Calculated properties

Formula & System & Theory & Remark & Result \\
\hline
Ti–I pair (neutral atoms, isolated) & lowest-energy state found, with respect to the isolated atoms & scalar-relativistic Hartree-Fock & not checked against measurements & pair interaction energy at an interatomic distance of 0.6 Å 1083.6 eV; pair interaction energy at an interatomic distance of 0.7 Å 644.1 eV; pair interaction energy at an interatomic distance of 0.8 Å 411.5 eV; pair interaction energy at an interatomic distance of 0.9 Å 276.1 eV; pair interaction energy at an interatomic distance of 1 Å 188.5 eV; pair interaction energy at an interatomic distance of 1.1 Å 126.5 eV \\
Ti–W pair (neutral atoms, isolated) & lowest-energy state found, with respect to the isolated atoms & scalar-relativistic MP2 & not checked against measurements; lacks spin-orbit coupling, which matters here; less sure, as one determinant describes the pair poorly & pair interaction energy at an interatomic distance of 1.8 Å -3.174 eV; pair interaction energy at an interatomic distance of 2 Å -0.483 eV \\
As–Hg pair (neutral atoms, isolated) & lowest-energy state found, with respect to the isolated atoms & scalar-relativistic r²SCAN & not checked against measurements & pair interaction energy at an interatomic distance of 0.35 Å 9081.5 eV; pair interaction energy at an interatomic distance of 0.4 Å 6255.0 eV; pair interaction energy at an interatomic distance of 0.45 Å 4420.6 eV; pair interaction energy at an interatomic distance of 0.5 Å 3155.0 eV; pair interaction energy at an interatomic distance of 0.6 Å 1664.8 eV; pair interaction energy at an interatomic distance of 0.7 Å 948.2 eV \\
W–Pt pair (neutral atoms, isolated) & lowest-energy state found, with respect to the isolated atoms & scalar-relativistic ωB97M-V & not checked against measurements; lacks spin-orbit coupling, which matters here & pair interaction energy at an interatomic distance of 1.1 Å 180.7 eV; pair interaction energy at an interatomic distance of 1.2 Å 110.1 eV; pair interaction energy at an interatomic distance of 1.3 Å 66.77 eV; pair interaction energy at an interatomic distance of 1.4 Å 39.75 eV; pair interaction energy at an interatomic distance of 1.5 Å 22.78 eV; pair interaction energy at an interatomic distance of 1.6 Å 12.20 eV \\
an isolated pair of neutral Cs and Au atoms & lowest electronic state found, relative to the separate atoms & scalar-relativistic CCSD(T) & not checked against measurements; less sure, as one determinant describes the pair poorly & pair interaction energy at an interatomic distance of 0.8 Å 914.3 eV \\
an isolated pair of neutral Rb and W atoms & lowest electronic state found, relative to the separate atoms & scalar-relativistic Hartree-Fock & not checked against measurements & pair interaction energy at an interatomic distance of 0.8 Å 579.7 eV; pair interaction energy at an interatomic distance of 0.9 Å 364.1 eV; pair interaction energy at an interatomic distance of 1 Å 234.2 eV \\
an isolated pair of neutral N and K atoms & lowest electronic state found, relative to the separate atoms & scalar-relativistic CCSD(T) & not checked against measurements & pair interaction energy at an interatomic distance of 0.8 Å 72.57 eV; pair interaction energy at an interatomic distance of 0.9 Å 41.90 eV; pair interaction energy at an interatomic distance of 1 Å 24.79 eV; pair interaction energy at an interatomic distance of 1.1 Å 15.26 eV; pair interaction energy at an interatomic distance of 1.2 Å 9.895 eV; pair interaction energy at an interatomic distance of 1.3 Å 6.772 eV \\
S–Ge pair (neutral atoms, isolated) & lowest-energy state found, with respect to the isolated atoms & scalar-relativistic Hartree-Fock & not checked against measurements & pair interaction energy at an interatomic distance of 1.1 Å 53.18 eV; pair interaction energy at an interatomic distance of 1.2 Å 33.94 eV; pair interaction energy at an interatomic distance of 1.3 Å 20.54 eV; pair interaction energy at an interatomic distance of 1.4 Å 11.36 eV; pair interaction energy at an interatomic distance of 1.5 Å 5.254 eV; pair interaction energy at an interatomic distance of 1.6 Å 1.327 eV \\
Na–Rh pair (neutral atoms, isolated) & lowest-energy state found, with respect to the isolated atoms & scalar-relativistic Hartree-Fock & not checked against measurements & pair interaction energy at an interatomic distance of 0.2 Å 9188.9 eV; pair interaction energy at an interatomic distance of 0.25 Å 5647.3 eV; pair interaction energy at an interatomic distance of 0.3 Å 3684.3 eV; pair interaction energy at an interatomic distance of 0.35 Å 2540.0 eV; pair interaction energy at an interatomic distance of 0.4 Å 1827.4 eV; pair interaction energy at an interatomic distance of 0.45 Å 1332.9 eV \\
Se–La pair (neutral atoms, isolated) & lowest-energy state found, with respect to the isolated atoms & scalar-relativistic CCSD(T) & not checked against measurements & pair interaction energy at an interatomic distance of 1.8 Å 6.021 eV; pair interaction energy at an interatomic distance of 2 Å -0.741 eV; pair interaction energy at an interatomic distance of 2.2 Å -3.817 eV \\
an isolated pair of neutral Nb and Hf atoms & lowest electronic state found, relative to the separate atoms & scalar-relativistic r²SCAN & not checked against measurements; lacks spin-orbit coupling, which matters here & pair interaction energy at an interatomic distance of 1.1 Å 129.1 eV; pair interaction energy at an interatomic distance of 1.2 Å 79.24 eV; pair interaction energy at an interatomic distance of 1.3 Å 48.04 eV; pair interaction energy at an interatomic distance of 1.4 Å 28.21 eV; pair interaction energy at an interatomic distance of 1.5 Å 15.76 eV; pair interaction energy at an interatomic distance of 1.6 Å 8.091 eV \\
an isolated pair of neutral O and Cs atoms & lowest electronic state found, relative to the separate atoms & scalar-relativistic PBE0 & not checked against measurements & pair interaction energy at an interatomic distance of 1.8 Å -1.841 eV; pair interaction energy at an interatomic distance of 2 Å -2.821 eV \\
C–N pair (neutral atoms, isolated) & lowest-energy state found, with respect to the isolated atoms & scalar-relativistic CCSD(T) & not checked against measurements & pair interaction energy at an interatomic distance of 0.25 Å 661.5 eV; pair interaction energy at an interatomic distance of 0.3 Å 445.0 eV; pair interaction energy at an interatomic distance of 0.35 Å 315.5 eV; pair interaction energy at an interatomic distance of 0.4 Å 233.3 eV; pair interaction energy at an interatomic distance of 0.45 Å 176.3 eV; pair interaction energy at an interatomic distance of 0.5 Å 131.0 eV \\
V–Fe pair (neutral atoms, isolated) & lowest-energy state found, with respect to the isolated atoms & scalar-relativistic r²SCAN & not checked against measurements; r2SCAN's free V atom has a configuration that isn't the lowest in CCSD(T) & pair interaction energy at an interatomic distance of 1.4 Å 0.994 eV; pair interaction energy at an interatomic distance of 1.5 Å -0.783 eV; pair interaction energy at an interatomic distance of 1.6 Å -1.510 eV \\
an isolated pair of neutral Cl and Y atoms & lowest electronic state found, relative to the separate atoms & scalar-relativistic Hartree-Fock & not checked against measurements & pair interaction energy at an interatomic distance of 1.1 Å 87.25 eV; pair interaction energy at an interatomic distance of 1.2 Å 59.69 eV; pair interaction energy at an interatomic distance of 1.3 Å 41.06 eV; pair interaction energy at an interatomic distance of 1.4 Å 27.14 eV; pair interaction energy at an interatomic distance of 1.5 Å 17.38 eV; pair interaction energy at an interatomic distance of 1.6 Å 10.47 eV \\
H–Ti pair (neutral atoms, isolated) & lowest-energy state found, with respect to the isolated atoms & scalar-relativistic Hartree-Fock & not checked against measurements & pair interaction energy at an interatomic distance of 0.6 Å 40.12 eV; pair interaction energy at an interatomic distance of 0.7 Å 24.50 eV; pair interaction energy at an interatomic distance of 0.8 Å 15.68 eV; pair interaction energy at an interatomic distance of 0.9 Å 10.29 eV; pair interaction energy at an interatomic distance of 1 Å 6.717 eV; pair interaction energy at an interatomic distance of 1.1 Å 4.176 eV \\
an isolated pair of neutral C and Nb atoms & lowest electronic state found, relative to the separate atoms & scalar-relativistic LDA & not checked against measurements & pair interaction energy at an interatomic distance of 0.125 Å 11337.0 eV; pair interaction energy at an interatomic distance of 0.15 Å 8182.9 eV; pair interaction energy at an interatomic distance of 0.2 Å 4785.5 eV; pair interaction energy at an interatomic distance of 0.25 Å 3093.6 eV; pair interaction energy at an interatomic distance of 0.3 Å 2058.7 eV; pair interaction energy at an interatomic distance of 0.35 Å 1404.7 eV \\
Y–Au pair (neutral atoms, isolated) & lowest-energy state found, with respect to the isolated atoms & scalar-relativistic MP2 & not checked against measurements & pair interaction energy at an interatomic distance of 1.4 Å 40.34 eV; pair interaction energy at an interatomic distance of 1.5 Å 25.46 eV; pair interaction energy at an interatomic distance of 1.6 Å 15.66 eV; pair interaction energy at an interatomic distance of 1.8 Å 4.801 eV; pair interaction energy at an interatomic distance of 2 Å -0.277 eV; pair interaction energy at an interatomic distance of 2.2 Å -2.514 eV \\
As–Bi pair (neutral atoms, isolated) & lowest-energy state found, with respect to the isolated atoms & scalar-relativistic MP2 & not checked against measurements; lacks spin-orbit coupling, which matters here & pair interaction energy at an interatomic distance of 1.8 Å 4.218 eV; pair interaction energy at an interatomic distance of 2 Å -0.746 eV; pair interaction energy at an interatomic distance of 2.2 Å -2.617 eV \\
Mg–Ba pair (neutral atoms, isolated) & lowest-energy state found, with respect to the isolated atoms & scalar-relativistic r²SCAN & not checked against measurements & pair interaction energy at an interatomic distance of 3 Å 0.201 eV; pair interaction energy at an interatomic distance of 3.25 Å -0.016 eV; pair interaction energy at an interatomic distance of 3.5 Å -0.080 eV \\
Ti–Xe pair (neutral atoms, isolated) & lowest-energy state found, with respect to the isolated atoms & scalar-relativistic MP2 & not checked against measurements & pair interaction energy at an interatomic distance of 1.5 Å 29.57 eV; pair interaction energy at an interatomic distance of 1.6 Å 20.60 eV; pair interaction energy at an interatomic distance of 1.8 Å 10.32 eV; pair interaction energy at an interatomic distance of 2.2 Å 2.820 eV; pair interaction energy at an interatomic distance of 2.4 Å 1.546 eV; pair interaction energy at an interatomic distance of 2.6 Å 0.929 eV \\
Be–B pair (neutral atoms, isolated) & lowest-energy state found, with respect to the isolated atoms & scalar-relativistic MP2 & not checked against measurements & pair interaction energy at an interatomic distance of 0.6 Å 47.36 eV; pair interaction energy at an interatomic distance of 0.7 Å 32.20 eV; pair interaction energy at an interatomic distance of 0.8 Å 22.65 eV; pair interaction energy at an interatomic distance of 0.9 Å 15.81 eV; pair interaction energy at an interatomic distance of 1 Å 10.71 eV; pair interaction energy at an interatomic distance of 1.1 Å 6.940 eV \\
V–Zn pair (neutral atoms, isolated) & lowest-energy state found, with respect to the isolated atoms & scalar-relativistic Hartree-Fock & not checked against measurements & pair interaction energy at an interatomic distance of 0.6 Å 614.6 eV; pair interaction energy at an interatomic distance of 0.7 Å 353.2 eV; pair interaction energy at an interatomic distance of 0.8 Å 217.4 eV; pair interaction energy at an interatomic distance of 0.9 Å 139.4 eV; pair interaction energy at an interatomic distance of 1 Å 91.29 eV; pair interaction energy at an interatomic distance of 1.1 Å 60.03 eV \\
Kr–Cs pair (neutral atoms, isolated) & lowest-energy state found, with respect to the isolated atoms & scalar-relativistic PBE0 & not checked against measurements & pair interaction energy at an interatomic distance of 2.2 Å 6.063 eV; pair interaction energy at an interatomic distance of 2.4 Å 3.262 eV; pair interaction energy at an interatomic distance of 2.6 Å 1.732 eV; pair interaction energy at an interatomic distance of 2.8 Å 0.912 eV; pair interaction energy at an interatomic distance of 3 Å 0.480 eV; pair interaction energy at an interatomic distance of 3.25 Å 0.219 eV \\
Ru–Lu pair (neutral atoms, isolated) & lowest-energy state found, with respect to the isolated atoms & scalar-relativistic r²SCAN & not checked against measurements & pair interaction energy at an interatomic distance of 0.35 Å 10418.3 eV; pair interaction energy at an interatomic distance of 0.4 Å 7118.0 eV; pair interaction energy at an interatomic distance of 0.45 Å 4973.2 eV; pair interaction energy at an interatomic distance of 0.5 Å 3483.8 eV; pair interaction energy at an interatomic distance of 0.6 Å 1824.3 eV; pair interaction energy at an interatomic distance of 0.7 Å 1028.8 eV \\
Nb–Os pair (neutral atoms, isolated) & lowest-energy state found, with respect to the isolated atoms & scalar-relativistic Hartree-Fock & not checked against measurements & pair interaction energy at an interatomic distance of 0.35 Å 10457.6 eV; pair interaction energy at an interatomic distance of 0.4 Å 7178.9 eV; pair interaction energy at an interatomic distance of 0.45 Å 5021.2 eV; pair interaction energy at an interatomic distance of 0.5 Å 3540.7 eV; pair interaction energy at an interatomic distance of 0.6 Å 1888.0 eV; pair interaction energy at an interatomic distance of 0.7 Å 1085.1 eV \\
Ar–Mn pair (neutral atoms, isolated) & lowest-energy state found, with respect to the isolated atoms & scalar-relativistic r²SCAN & not checked against measurements & pair interaction energy at an interatomic distance of 3 Å 0.184 eV; pair interaction energy at an interatomic distance of 3.25 Å 0.103 eV; pair interaction energy at an interatomic distance of 3.5 Å 0.052 eV \\
Ga–As pair (neutral atoms, isolated) & lowest-energy state found, with respect to the isolated atoms & scalar-relativistic Hartree-Fock & not checked against measurements & pair interaction energy at an interatomic distance of 2 Å 0.670 eV; pair interaction energy at an interatomic distance of 2.2 Å -0.169 eV \\
In–I pair (neutral atoms, isolated) & lowest-energy state found, with respect to the isolated atoms & scalar-relativistic ωB97M-V & not checked against measurements & pair interaction energy at an interatomic distance of 2.4 Å -2.847 eV \\
Cr–Au pair (neutral atoms, isolated) & lowest-energy state found, with respect to the isolated atoms & scalar-relativistic r²SCAN & not checked against measurements & pair interaction energy at an interatomic distance of 2.2 Å -1.923 eV \\
Ni–Sn pair (neutral atoms, isolated) & lowest-energy state found, with respect to the isolated atoms & scalar-relativistic Hartree-Fock & not checked against measurements & pair interaction energy at an interatomic distance of 0.3 Å 8740.6 eV; pair interaction energy at an interatomic distance of 0.35 Å 5883.8 eV; pair interaction energy at an interatomic distance of 0.4 Å 4104.9 eV; pair interaction energy at an interatomic distance of 0.45 Å 2963.0 eV; pair interaction energy at an interatomic distance of 0.5 Å 2123.2 eV; pair interaction energy at an interatomic distance of 0.6 Å 1125.7 eV \\
Be–Rh pair (neutral atoms, isolated) & lowest-energy state found, with respect to the isolated atoms & scalar-relativistic ωB97M-V & not checked against measurements & pair interaction energy at an interatomic distance of 1.5 Å -0.366 eV; pair interaction energy at an interatomic distance of 1.6 Å -1.473 eV \\